{"compound": "MoTeS", "space_group": "P63mc", "method": "r2SCAN+rVV10", "average Bader charge of Mo [e]": 1.00, "average Bader charge of Te [e]": -0.23, "average Bader charge of S [e]": -0.76}
{"compound": "Na₂SbBr₅", "space_group": "C2", "method": "r2SCAN+rVV10", "average Bader charge of Na [e]": 0.87, "average Bader charge of Sb [e]": 1.43, "average Bader charge of Br [e]": -0.63}
{"compound": "SrYbCd2Bi4", "space_group": "I4mm", "method": "r2SCAN+rVV10", "average Bader charge of Sr [e]": 1.37, "average Bader charge of Yb [e]": 1.37, "average Bader charge of Cd [e]": 0.10, "average Bader charge of Bi [e]": -0.73}
{"compound": "intermetallic La₃ScSn₂", "space_group": "Immm", "method": "r²SCAN", "average Bader charge of La [e]": 1.10, "average Bader charge of Sc [e]": 0.86, "average Bader charge of Sn [e]": -2.08}
{"compound": "ordered W₀.₇₅Mo₀.₂₅", "space_group": "Cm", "method": "r²SCAN", "average Bader charge of W [e]": -0.05, "average Bader charge of Mo [e]": 0.14}
{"compound": "intermetallic Cs₂RbGa₉", "space_group": "I4̄m2", "method": "r²SCAN", "average Bader charge of Cs [e]": 0.67, "average Bader charge of Rb [e]": 0.73, "average Bader charge of Ga [e]": -0.23}
{"compound": "K₃NdAs₂S₈", "space_group": "C2/c", "method": "r2SCAN+rVV10", "average Bader charge of K [e]": 0.84, "average Bader charge of Nd [e]": 1.97, "average Bader charge of As [e]": 1.20, "average Bader charge of S [e]": -0.86}
{"compound": "silver gold antimonide (Ag₆Au₅Sb)", "space_group": "Immm", "method": "r²SCAN", "average Bader charge of Ag [e]": 0.18, "average Bader charge of Au [e]": -0.27, "average Bader charge of Sb [e]": 0.28}
{"compound": "gallium aluminum chromium sulfide (Ga₂AlCrS₆)", "space_group": "C2/c", "method": "r²SCAN", "average Bader charge of Ga [e]": 1.35, "average Bader charge of Al [e]": 2.37, "average Bader charge of Cr [e]": 1.43, "average Bader charge of S [e]": -1.08}
{"compound": "Pb₆Sb₂O₁₃", "space_group": "Imm2", "method": "r²SCAN", "average Bader charge of Pb [e]": 1.66, "average Bader charge of Sb [e]": 3.07, "average Bader charge of O [e]": -1.24}
{"compound": "La3Ni2Ga3", "space_group": "P-62m", "method": "r²SCAN", "average Bader charge of La [e]": 1.25, "average Bader charge of Ni [e]": -0.89, "average Bader charge of Ga [e]": -0.66}
{"compound": "strontium bismuth iron oxide (SrBiFeO₄)", "space_group": "P2₁/m", "method": "r2SCAN+U", "average Bader charge of Sr [e]": 1.65, "average Bader charge of Bi [e]": 1.79, "average Bader charge of Fe [e]": 1.75, "average Bader charge of O [e]": -1.30}
{"compound": "ordered Zr₀.₅Ti₀.₅O₂", "space_group": "I4₁md", "method": "r²SCAN", "average Bader charge of Zr [e]": 2.70, "average Bader charge of Ti [e]": 2.38, "average Bader charge of O [e]": -1.27}
{"compound": "intermetallic Ba₃Zn₂In₂Sn₄", "space_group": "P3̄m1", "method": "r²SCAN", "average Bader charge of Ba [e]": 1.28, "average Bader charge of Zn [e]": -0.20, "average Bader charge of In [e]": 0.16, "average Bader charge of Sn [e]": -0.94}
{"compound": "intermetallic Ba₄Rh₂Ag₅", "space_group": "P2/m", "method": "r²SCAN", "average Bader charge of Ba [e]": 1.18, "average Bader charge of Rh [e]": -0.92, "average Bader charge of Ag [e]": -0.58}
{"compound": "ZrTi2TaN4", "space_group": "P2/m", "method": "r²SCAN", "average Bader charge of Zr [e]": 1.97, "average Bader charge of Ti [e]": 1.80, "average Bader charge of Ta [e]": 2.01, "average Bader charge of N [e]": -1.89}
{"compound": "Ba(O₂)₅", "space_group": "P4/mcc", "method": "r2SCAN+rVV10", "average Bader charge of Ba [e]": 1.72, "average Bader charge of O [e]": -0.17}
{"compound": "intermetallic Sc₃Ag₃Au₂", "space_group": "P6̄2m", "method": "r²SCAN", "average Bader charge of Sc [e]": 1.64, "average Bader charge of Ag [e]": -0.58, "average Bader charge of Au [e]": -1.60}
{"compound": "intermetallic Mg₈Pd₂Ag", "space_group": "Cm", "method": "r²SCAN", "average Bader charge of Mg [e]": 1.42, "average Bader charge of Pd [e]": -4.01, "average Bader charge of Ag [e]": -3.31}
{"compound": "calcium titanium antimonide (CaTiSb₃)", "space_group": "Pbcm", "method": "r2SCAN+rVV10", "average Bader charge of Ca [e]": 1.40, "average Bader charge of Ti [e]": 1.24, "average Bader charge of Sb [e]": -0.88}
{"compound": "scandium nickel germanide (ScNi₆Ge₆)", "space_group": "Immm", "method": "r²SCAN", "average Bader charge of Sc [e]": 1.53, "average Bader charge of Ni [e]": -0.17, "average Bader charge of Ge [e]": -0.09}
{"compound": "Ag₄TeO₅", "space_group": "C2/c", "method": "r²SCAN", "average Bader charge of Ag [e]": 0.64, "average Bader charge of Te [e]": 3.29, "average Bader charge of O [e]": -1.17}
{"compound": "sodium bismuth zinc telluride (NaBiZnTe₃)", "space_group": "P2₁/m", "method": "r2SCAN+rVV10", "average Bader charge of Na [e]": 0.86, "average Bader charge of Bi [e]": 0.86, "average Bader charge of Zn [e]": 0.54, "average Bader charge of Te [e]": -0.76}
{"compound": "YSeI", "space_group": "Pmmn", "method": "r2SCAN+rVV10", "average Bader charge of Y [e]": 1.97, "average Bader charge of Se [e]": -1.31, "average Bader charge of I [e]": -0.66}
{"compound": "Ba3TiIr2O9", "space_group": "P63/mmc", "method": "r²SCAN", "average Bader charge of Ba [e]": 1.61, "average Bader charge of Ti [e]": 2.29, "average Bader charge of Ir [e]": 1.69, "average Bader charge of O [e]": -1.17}
{"compound": "scandium hafnium silicide (Sc₃Hf₂Si₄)", "space_group": "P4₁2₁2", "method": "r²SCAN", "average Bader charge of Sc [e]": 1.49, "average Bader charge of Hf [e]": 1.27, "average Bader charge of Si [e]": -1.75}
{"compound": "SrYIn6", "space_group": "P4/mmm", "method": "r²SCAN", "average Bader charge of Sr [e]": 1.23, "average Bader charge of Y [e]": 1.47, "average Bader charge of In [e]": -0.45}
{"compound": "potassium holmium bismuth selenide (K₃HoBi₂Se₆)", "space_group": "C2/m", "method": "r2SCAN+rVV10", "average Bader charge of K [e]": 0.80, "average Bader charge of Ho [e]": 1.90, "average Bader charge of Bi [e]": 1.20, "average Bader charge of Se [e]": -1.12}
{"compound": "ordered W₀.₇₅Mo₀.₂₅Te₀.₅Se₁.₅", "space_group": "P3m1", "method": "r2SCAN+rVV10", "average Bader charge of W [e]": 1.02, "average Bader charge of Mo [e]": 1.08, "average Bader charge of Te [e]": -0.32, "average Bader charge of Se [e]": -0.58}
{"compound": "intermetallic La₈CoZn₂", "space_group": "C2/m", "method": "r²SCAN", "average Bader charge of La [e]": 0.62, "average Bader charge of Co [e]": -1.76, "average Bader charge of Zn [e]": -1.59}
{"compound": "Na₃MnSiO₄(BO₃)", "space_group": "P2₁/m", "method": "r2SCAN+U", "average Bader charge of Na [e]": 0.89, "average Bader charge of Mn [e]": 2.06, "average Bader charge of Si [e]": 3.31, "average Bader charge of B [e]": 2.39, "average Bader charge of O [e]": -1.49}
{"compound": "intermetallic MnNiCu₁₄", "space_group": "Amm2", "method": "r²SCAN", "average Bader charge of Mn [e]": 0.68, "average Bader charge of Ni [e]": -0.21, "average Bader charge of Cu [e]": -0.03}